Computed values

adsorbate-free W(110), surface W atom (bonded to H and 10 W, and to Si of the adsorbate; level with the adsorbate-free surface's top heavy atom) beside reacted SiHMe3 (split into C3H9Si (on W) and H (on W)), 0.88 nm⁻² coverage
functional: r2SCAN+rVV10
remark: other products may be lower
d_W-H: 1.91 angstrom
d_min(W–W): 2.70 angstrom
W-W bond length (max): 3.17 angstrom
W–Si bond length to the adsorbate: 2.62 angstrom